DFT results

compound & space group & case & method & remark & result \\
\hline
polar orthorhombic (Pca21) ZrO2 with Si on 6.25% of the cation sites, with the dopants filling adjacent cation planes in turn, normal to the polar phase's b axis & - & stress-free, Zr30Si2O64 cell, uniform polarization reversal with oxygen crossing the cation planes, through Pbcm & DFT-r2SCAN & the same calculation in r2SCAN+rVV10 missed its lab check; real films switch at far lower fields & homogeneous-switching coercive field from the path's steepest slope, forward 21.9 MV/cm; intrinsic coercive field from the maximum slope of the switching path, backward 22.0 MV/cm \\
Si–Si scission by HF$_{2}$⁻(aq) at SiF-Si in the Si(100) cluster model (dimer backbond, H-terminated Si9 cage) & - & 3 further explicit waters, etchant at 1 mol/L, an alternative to the lowest path found, associative path & ωB97M-V/C-PCM//B3LYP-D4 & this method missed its lab check; rough, as a constrained structure stands in for a saddle & Gibbs free energy of activation ΔG‡ at 25 °C for the greatest climb from the reactants or any previously reached minimum 72.3 kJ mol⁻¹ \\
wurtzite GaN doped with 16.7% Gd on the cation sites & - & (0001) film at -2% biaxial strain, one quasi-random Ga40Gd8N48 cell & DFT-r2SCAN & not checked against measurements & a-axis lattice parameter 3.232 Å; lattice constant c 5.360 Å \\
O vacancy in amorphous In–Ga–Zn–O with a cation ratio In:Ga:Zn of 2:3:1 & - & 174-atom sample no. 4 & r2SCAN + transition-state theory & a learned potential made the glass; not checked against measurements; corrected for the glass's own relaxation & E$_{a}$ from an Arrhenius fit of the defect diffusivity over 100–400 °C, charge state +2 1.35 eV; Arrhenius pre-exponential of the diffusivity as log10(D$_{0}$ in cm²/s), q = +2, T = 100–400 °C -0.5 \\
oxygen interstitial near the heterointerface of an amorphous Al$_{2}$O$_{3}$ film on amorphous InGaZnO$_{4}$ & - & 2.3 Å into the amorphous InGaZnO4 from interface 1, bonded to 2 O at charge +2, bonded to 2 Ga + 1 Zn at charge -2 & HISS & one site in one model; includes a wider rearrangement of the stack; the defect moves or rebonds away from this site; the same calculation in HSE06 missed its lab check & effective correlation energy U_eff at charge state +1 -0.17 eV \\
the gas-phase reaction HfCp2Cl2 + Si(OH)2(OSiH3)2 → Hf(OSi(OH)(OSiH3)2)CpCl2 + CpH & - & second reactant: a molecular model of a geminal silanol; surface modeled: silica & ωB97X-D3(BJ) & - & length of the reacting Hf–C bond in the first reactant 2.48 Å; MBO(Hf–C) for the reacting bond in the first reactant 1.80; Hirshfeld charge q_Hf in reactant 1 0.51 e; length of the hydrogen–oxygen bond that reacts in the second reactant 0.96 Å; Mayer bond order of the reacting H-O bond in the second reactant 0.93 \\
electron-impact ion-pair formation from gas-phase InH$_{2}$I giving InHI⁺ and H⁻ & - & - & B2GP-PLYP-D3(BJ)//ωB97X-D3(BJ) & not checked against measurements & thermochemical threshold at 0 K 9.27 eV \\
CH$_{3}$NC(CH$_{2}$)O on the (10$\bar{1}$1) surface of ruthenium & - & - & RPBE//rev-vdW-DF2 & the same calculation in rev-vdW-DF2 missed its lab check & formation energy relative to CH$_{4}$(g), H$_{2}$O(g), NH$_{3}$(g) and H$_{2}$(g) 3.84 eV \\
silicon & - & Mn interstitial, charge 0, spin 3/2, about C3v symmetry, nucleus: Si with 4 Si at 2.34 to 2.42 Å and 1 Mn at 2.43 Å, 2.43 Å from the atom with the most spin, mean of 3 alike & DFT-HSE06 & the isotropic part lacks core polarization & ²⁹Si HFC A$_{xx}$ (principal value of smallest magnitude) 22.6 MHz; intermediate-magnitude principal value of the ²⁹Si hyperfine tensor 22.7 MHz; ²⁹Si principal hyperfine coupling constant of largest magnitude 28.6 MHz \\
adsorbate-free Ir(111) & - & surface Ir atom (bonded to 9 Ir, and to Cl of the adsorbate; level with the adsorbate-free surface's top heavy atom; one of 6 alike) beside the adsorbed product of the step SiH2Cl* → SiH2* + Cl* (earlier: SiH2Cl2 dissociates at its bond to Cl), coverage 0.98 per nm² & r2SCAN on r2SCAN+rVV10 geometries & one H had left the Si atom beforehand, which the equation doesn't show; the product may have lower forms & ground-state Bader charge of Ir 0.06 e; Bader charge on Ir in the core-hole state, including the charge of the hole -0.10 e; highest minus lowest initial-state Ir 4f7/2 core-level shift (CLS) among like atoms 0.11 eV \\
Cr on Mo's site beside O on S's site in free-standing monolayer 2H-MoS2 & - & - & rev-vdW-DF2 & its spin or shape changed in this method; not checked against measurements & formation energy when neutral (from bcc Cr, O2 gas, bcc Mo and α-S) -0.53 eV \\
N adatom on Cu(110) & - & - & r2SCAN+rVV10 & - & shortest distance to an Cu atom at the transition state of the lowest-barrier hop 1.87 Å; vertical distance above the clean surface's outermost atom at the saddle of the minimum-barrier hop 0.44 Å; Bader charge at the saddle point for the most favorable hop -1.08 e; Hirshfeld spin moment (absolute value) of the diffusing adatom at the top of the lowest hopping barrier 0.00 μB \\
O vacancy in amorphous In–Ga–Zn–O with a cation ratio In:Ga:Zn of 3:2:1 & - & 174-atom sample no. 7, Fermi level at the conduction band minimum, against ½O2 & DD-PBE0 & a learned potential made the glass; not checked against measurements & ΔE$_{f}$ of the most stable configuration among the sites, q = +2 2.99 eV; ΔE$_{f}$ of the most stable configuration among the sites, q = 0 2.49 eV \\
amorphous In-Zn-O with In:Zn = 1:3 & - & O atom (bonded to 1 In and 2 Zn at 1.89 to 2.10 Å), defect-free, quenched sample 2 & LAK on r2SCAN geometries & such values missed their lab check; a learned potential made the glass & ¹⁷O quadrupole coupling C_Q (eQV_zz/h) 4.61 MHz \\
β-silicon nitride & - & N-site Sb, on the N site with 3 Si neighbours at a mean 1.74 Å, net spin 1 μB at charge -1 and 0 μB at charge -2, in a metastable form at charge -2 & HISS & it has rearranged away from the named sites; one charge is never the lowest (negative U); this method missed its lab check & (-2/-1) thermodynamic transition level above the valence band edge 5.23 eV; (-2/-1) thermodynamic transition level below the conduction band edge 1.40 eV \\
a-Al$_{2}$O$_{3}$ with an OH site density of 7.2 sites/nm² & - & reaction Si2H6 → SiH2(SiH3)* + H*, 1.11 nm² cell & ωB97M-V//r2SCAN+rVV10 & not checked against measurements; a product has no bond to the surface, and might desorb; one patch of a glass that a learned potential made; the slab has a lower form & energy of the adsorbed products relative to the separated reactants -0.30 eV \\
alpha-quartz silicon dioxide & No. 154 & C interstitial, charge -2, atom: O with 1 C at 1.45 Å and 1 Si at 1.72 Å, part of the defect & PBEsol ΔSCF on r2SCAN geometries & such values missed their lab check & ΔE$_{B}$(O 1s) relative to the perfect crystal -3.98 eV \\
amorphous InGaZnO$_{4}$ with a low mass density of 4.75 g cm⁻³ & - & O atom (bonded to 1 In and 2 Ga; 3.80 Å from the defect) at interstitial H (charge +1; as a hydroxyl; nearest metals Zn at 2.4 Å, Zn at 2.4 Å, Ga at 2.7 Å, In at 2.9 Å and Zn at 3.4 Å) & DFT-r2SCAN & such values missed their lab check; a learned potential made the glass & ¹⁷O quadrupole coupling C_Q (eQV_zz/h) 4.56 MHz; electric field gradient asymmetry parameter 0.49 \\
amorphous In-Ga-Zn oxide (In:Ga:Zn = 10:1:1) & - & O atom (neighbours Ga at 1.87 Å (which has 5 O), In at 2.09 Å (6 O), In at 2.19 Å (5 O)), defect-free, quenched sample 3, 1 eV broadening, energy scale calibrated to ZnO's measured peak & r2SCAN with half a core hole & not checked against measurements; a learned potential made the glass & O K-edge XAS peak cross-section (1st of 3 peaks) 0.83 Mb; O K-edge absorption cross section at the 2nd of 3 peaks 0.98 Mb; peak absorption cross section σ$_{peak}$ at the oxygen K edge (3rd peak out of 3) 0.79 Mb \\
Si$_{32}$C$_{16}$O$_{48}$H$_{32}$ supercell representing OSG (SiCOH) with one CH$_{2}$ bridge per three oxygen bridges & - & reaction Si-C + H2O → Si-OH + H-C of one molecule with one Si-C bond, at one 1.86 Å bond picked as typical, with the attacked Si bonded to 3 O and 1 C, and the leaving C to 2 H and 2 Si at angles of 106°, 109° and 117° to the bond, before the molecule comes & r2SCAN+rVV10 & the glass is a bond-switching model & q$_{Bader}$(attacked Si) 3.15 e; Bader charge on the leaving C atom -1.49 e \\
an isolated pair of neutral H and Sb atoms & - & lowest electronic state found, relative to the separate atoms & scalar-relativistic MP2 & not checked against measurements & pair interaction energy at an interatomic distance of 0.05 Å 9520.7 eV; pair interaction energy at an interatomic distance of 0.07 Å 5943.2 eV; pair interaction energy at an interatomic distance of 0.1 Å 3451.1 eV; pair interaction energy at an interatomic distance of 0.125 Å 2385.9 eV; pair interaction energy at an interatomic distance of 0.15 Å 1740.1 eV; pair interaction energy at an interatomic distance of 0.2 Å 1037.7 eV \\
8-formula-unit BaTiO$_{3}$ perovskite supercell with 1 Ca substituted for Ba & - & stress-free, space group R3m, pseudocubic axes a ≤ b ≤ c & PBEsol on r2SCAN+rVV10 geometries & not checked against measurements; functionals give different space groups & average a-axis dynamical effective charge of titanium 6.29 e; ⟨Z*$_{bb}$⟩ of Ti 6.29 e; mean titanium Born dynamical charge along c 6.29 e; average a-axis dynamical effective charge of oxygen -3.02 e; ⟨Z*$_{bb}$⟩ of O -3.02 e; mean oxygen Born dynamical charge along c -3.02 e \\
gas-phase RhCl homolysis to Rh and Cl & - & - & r2SCAN-D4//ωB97X-D3(BJ) & not checked against measurements; a ground state's spin is unsure; an atom's spin-orbit lowering may be too small & bond dissociation energy at 0 K 3.57 eV \\
ordered Hf$_{0.5}$Zr$_{0.5}$O$_{2}$ & No. 4 & Zr-site Cr, an ordered alloy & DFT-HSE06 & this method missed its lab check on levels & zero-phonon energy for electron capture at a centre of charge 0 4.09 eV; reorganisation energy λ for electron capture by a centre of charge 0 1.36 eV; mean phonon energy ħω for electron capture at q = 0 75 meV; HR factor S, lower limit (e⁻ capture, charge state 0) 18.2; classical CC-diagram barrier to nonradiative electron trapping by a defect of charge 0 1.38 eV; vertical emission energy for radiative electron capture by the 0 state 2.74 eV \\
dissociative ionization of gas-phase RuCl2Br2 by electron impact to give RuCl2Br⁺ + Br + 2e⁻ & - & - & PBE0-D3(BJ)//ωB97X-D3(BJ) & not checked against measurements; a ground state's spin is unsure & thermochemical threshold at 0 K 11.32 eV \\
monoclinic zirconium dioxide & - & Zr-site Re, net spin 2 μB at charge -1 and 1 μB at charge -2, in a metastable form at charge -2 & HISS & one charge is never the lowest (negative U); a lower electronic state was found; such barriers missed their lab check, and real ones can be far lower & classical activation energy for electron capture at charge -1, from the CC diagram 0.15 eV; ΔE$_{b}$ for e⁻ capture (Marcus), initial charge state -1 0.15 eV \\
V_O near the a-HfO$_{2}$/a-InGa$_{3}$Zn$_{2}$O$_{8}$ interface & - & 2.5 Å into the amorphous InGa3Zn2O8 from interface 1, at a site bonded to 2 Ga + 1 In, Fermi level at the VBM of amorphous InGa3Zn2O8, against O2 molecules & DFT-HSE06 & one site in one model; not checked against measurements & ΔH$_{f}$ (q = 0) 3.10 eV \\
the gas-phase dissociation Hf(NMe2)(OH)2 → Hf(OH)2 + NMe2 & - & - & ωB97M-V//ωB97X-D3(BJ) & not checked against measurements & bond dissociation energy at 0 K 3.65 eV \\
kingstonite (Rh$_{3}$S$_{4}$) & - & r2SCAN structure, axes c < a < b & PBEsol + Boltzmann transport with a constant relaxation time & the same calculation in r2SCAN missed its lab check on Hall coefficients for a constant mean free path; the mean Hall coefficient's sign depends on the scattering that is assumed & ordinary R$_{H}$ at 295 K (low-field limit, directional average, negative if electron-like) -0.516 ×10⁻¹⁰ m³/C \\
bare SnO$_{2}$ rutile (110) surface & - & surface Sn atom (bonded to 5 O; 1.6 Å below the surface's top heavy atom; one of 6 alike) & PBEsol ΔSCF on r2SCAN+rVV10 geometries & its lab check passed, but had no case like this; its calibration, in a metal, may not carry over; less sure, as electrons probably drifted into a level that the hole pulls down & Sn 3d5/2 binding energy (referenced to the vacuum level, calibrated to one measured line) 493.40 eV \\
beryllium- and zirconium-codoped wurtzite AlN, with 12.5% and 12.5% of cation sites occupied, respectively & - & stress-free, one quasi-random Al36Be6Zr6N48 cell & DFT (LDA) & not checked against measurements & a-axis lattice parameter 3.141 Å; lattice constant c 4.871 Å \\
amorphous indium gallium zinc oxide with an atomic ratio of In:Ga:Zn = 2:1:1 & - & In atom (bonded to 4 O; 3.33 Å from the defect) at an O vacancy (charge +2; the missing O was bonded to 3 In and 1 Zn; nearest metals In at 2.2 Å, In at 2.6 Å, Zn at 2.7 Å, In at 2.7 Å and In at 3.3 Å) & LAK on r2SCAN geometries & such values missed their lab check, which had only other elements; a learned potential made the glass; includes a lasting rearrangement of the glass & nuclear quadrupole interaction constant C_Q(¹¹⁵In) -242 MHz \\